[r2SCAN+rVV10] TbTlSe2 (#166): mean phonon frequency (Tl) = 44 cm-1, mean phonon frequency (Tb) = 103 cm-1, mean phonon frequency (Se) = 130 cm-1
[DFT-r2SCAN] LaYS3 (Pnma): mean phonon frequency (La) = 115 cm-1, mean phonon frequency (Y) = 140 cm-1, mean phonon frequency (S) = 221 cm-1